Computed values

V<sub>2</sub>O<sub>5</sub> (vanadium pentoxide) [C2/m], temperature: 100 by r2SCAN+U -> four-phonon contribution to the total scattering rate of heat-carrying phonons at 100 K (BTE, r2SCAN+U) 17.6 %, Λ<sub>50</sub> (r2SCAN+U phonon BTE, 100 K) 27.6 nm